Simulation summary

When the reaction O-Sb(OEt)2* + Sb(SiMe3)3 → O-Sb(OEt)(Sb(SiMe3)2)* + SiMe3(OEt) (ligand swap with a co-reactant; following O-H* + Sb(OEt)3 → O-Sb(OEt)2* + EtOH; the grafted Sb is bonded to one O of the surface) on α-cristobalite SiO2(101) with single silanols (one OH per surface Si) at 4.9 per nm² (slab model with a 1.63 nm² lateral cell) is calculated with ωB97M-V//r²SCAN+rVV10 (remark: not checked against measurements), the adsorption energy before reaction (negative if bound) is -0.98 eV, the reaction energy (from the separated reactants to the separated products) is -0.78 eV, the reaction energy (from the separated reactants to the separated products, at the best site found) is -1.10 eV and the reaction energy (from the separated reactants to the adsorbed products, before desorption) is -0.52 eV.